DFT results

According to GGA-PBE, the (11-20) surface of Sr2N (R-3m) (7.7 Å film) has an ionization potential of 2.17 eV.
According to r²SCAN+D3(BJ)-ATM, a carbon-for-nitrogen substitution (CN) in InN (1 in 18) (remark: doubtful: it includes the strain energy of another functional's geometry) has a substitution energy of 3.29 eV.
At the GGA-PBEsol level, BaSrCa2Nb4O12 (I4mm) (remark: doubtful: the cell and its end members may not have kept one structure) shows an energy of mixing from BaCaNb2O6 and SrCaNb2O6 in the P4mm structure of 0.377 meV/atom.
According to rev-vdW-DF2, Sc2Ge2Se3S2 (P-3m1) has an energy of formation of -1.11 eV per atom.
According to DFT-LDA, NbMoRu6 (P4/mmm) (under +2% of biaxial strain in the (001) plane) has a density of states within about 0.4 eV of the Fermi level of 1.060 states/eV per atom.
At the DFT-LDA level, HfGeSi4N8 (R3m) shows a volume of 9.3 Å³ per atom.
According to GGA-PBEsol, delta-MoN (P63mc) has a density of states within about 0.4 eV of the Fermi level of 0.401 states/eV per atom.
At the GGA-PBE level, Li4BaN2 (I41/amd) (remark: doubtful) shows a static permittivity of 14.7.